Computed values

Zn7Se5Te2 [R3m], Li_i^0 defect, vs. pure elements, 42 atoms/cell by PET-OMat-S (machine-learned potential) => formation energy -0.24 eV
LiMnAsO5 [P-1], neutral Li vacancy, 32-atom cell, from the pure elements by PBEsol => formation energy 4.45 eV